formula  system  functional  remark  result
gaseous C7F8  name: octafluorotoluene  ωB97X-D3(BJ)  -  lowest F Hirshfeld atomic charge -0.09 e; most positive Hirshfeld charge on a single F atom -0.05 e; lowest C Hirshfeld atomic charge -0.07 e; most positive Hirshfeld charge on a single C atom 0.24 e
gaseous CF3CH2I⁺  doublet, cation of: 1,1,1-trifluoro-2-iodoethane  ωB97X-D3(BJ)  -  lowest F Hirshfeld atomic charge -0.05 e; most positive Hirshfeld charge on a single F atom -0.03 e; Hirshfeld charge on the C atom not bonded to H 0.22 e; Hirshfeld charge of the CH₂ group 0.16 e; charge on the I atom from Hirshfeld population analysis (HPA) 0.76 e; per-atom F Hirshfeld spin population 0.00
gaseous CF3SF5⁻  doublet, anion of: trifluoromethylsulfur pentafluoride  ωB97X-D3(BJ)  -  lowest F Hirshfeld atomic charge -0.38 e; most positive Hirshfeld charge on a single F atom -0.10 e; charge on the C atom from Hirshfeld population analysis (HPA) 0.14 e; charge on the S atom from Hirshfeld population analysis (HPA) 0.40 e; lowest integrated spin density on a single F atom (Hirshfeld partitioning) 0.00; maximum Hirshfeld spin population on a single F atom 0.32
gaseous c-C4F7⁻  singlet, anion of: heptafluorocyclobutyl radical  ωB97X-D3(BJ)  -  lowest F Hirshfeld atomic charge -0.16 e; most positive Hirshfeld charge on a single F atom -0.11 e; lowest C Hirshfeld atomic charge -0.14 e; most positive Hirshfeld charge on a single C atom 0.07 e
gaseous i-C3F7CN⁻  doublet, much stretched, anion of: heptafluoroisobutyronitrile  ωB97X-D3(BJ)  -  lowest F Hirshfeld atomic charge -0.40 e; most positive Hirshfeld charge on a single F atom -0.08 e; lowest C Hirshfeld atomic charge -0.14 e; most positive Hirshfeld charge on a single C atom 0.19 e; charge on the N atom from Hirshfeld population analysis (HPA) -0.29 e; lowest integrated spin density on a single F atom (Hirshfeld partitioning) 0.01
gaseous C2F5CN  name: pentafluoropropionitrile  ωB97X-D3(BJ)  -  lowest F Hirshfeld atomic charge -0.06 e; most positive Hirshfeld charge on a single F atom -0.04 e; lowest C Hirshfeld atomic charge 0.06 e; most positive Hirshfeld charge on a single C atom 0.21 e; charge on the N atom from Hirshfeld population analysis (HPA) -0.16 e
gaseous CF3O  name: trifluoromethoxy radical  ωB97X-D3(BJ)  -  lowest F Hirshfeld atomic charge -0.08 e; most positive Hirshfeld charge on a single F atom -0.06 e; charge on the C atom from Hirshfeld population analysis (HPA) 0.27 e; charge on the O atom from Hirshfeld population analysis (HPA) -0.06 e; lowest integrated spin density on a single F atom (Hirshfeld partitioning) 0.01; maximum Hirshfeld spin population on a single F atom 0.06
gaseous CF3CH2CHF2⁻  doublet, rearranged, anion of: 1,1,1,3,3-pentafluoropropane  ωB97X-D3(BJ)  the ion is at best metastable  lowest F Hirshfeld atomic charge -0.36 e; most positive Hirshfeld charge on a single F atom -0.12 e; lowest integrated spin density on a single F atom (Hirshfeld partitioning) 0.00; maximum Hirshfeld spin population on a single F atom 0.08